{"formula": "Rb2MgI4", "sg": "P21/m, #11", "xc": "r2SCAN meta-GGA", "theoretical band gap [eV]": 4.31}